{"compound": "3C-gallium phosphide", "system": "antimony on the gallium site (SbGa)", "method": "HSE06 hybrid DFT", "remark": "a charge may not be stable", "acceptor level (0/-1) above Ev [eV]": 2.20, "acceptor level (0/-1) below Ec [eV]": 0.06}
{"compound": "H on O's site in a stack of amorphous HfO2 and amorphous SiO2 between TiN(001) electrodes with 1.7 more O per nm²", "system": "2.1 Å from the electrode surface plane at interface 1 (a-HfO2), coordinated by 2 Hf + 1 Ti, 8.6×10¹³ cm⁻²", "method": "LAK", "remark": "one site in one model; not checked against measurements", "formation energy with EF at the electrode Fermi level, relative to H2 and O2 molecules [eV]": 5.31}
{"compound": "beta-silicon nitride", "space_group": "P63/m", "system": "aluminum on the silicon site paired with the nitrogen vacancy (AlSi–VN), charge -1, spin 1/2, on the N site with 3 Si at a mean 1.73 Å, about Cs symmetry, nucleus: Si with 3 N at 1.76 to 1.78 Å, with the most spin", "method": "r²SCAN on HSE06 geometries", "remark": "the isotropic part lacks core polarization", "²⁹Si isotropic hyperfine coupling constant [MHz]": -742, "anisotropic ²⁹Si hyperfine constant b (A∥ = a + 2b) [MHz]": -34.3}
{"compound": "monoclinic (P21/c) Hf0.5Zr0.5O2 with Al on 6.25% of the cation sites and compensating vacancies on 1.56% of the O sites", "system": "clamped to the polar phase's (111) plane at -2% biaxial strain, in its own lowest orientation, one quasi-random Hf15Zr15Al2O63 cell", "method": "r2SCAN meta-GGA", "remark": "not checked against measurements; the polar phase is strongly distorted; the monoclinic phase is strongly distorted", "ΔE relative to the polar Pca2_1 film [meV per formula unit]": -2.0}